Simulation summary

compound; space group; functional; result
FeZr6Ge2; P-62m; DFT-r2SCAN; "interband ε2 (3 eV) 13; interband ε2 (5 eV) 10"
In3Ir5; Cmmm; DFT-r2SCAN; "interband ε2 (0.5 eV) 100; interband ε2 (0.75 eV) 62; interband ε2 (1 eV) 48; interband ε2 (1.25 eV) 43; interband ε2 (1.5 eV) 33; interband ε2 (2 eV) 20"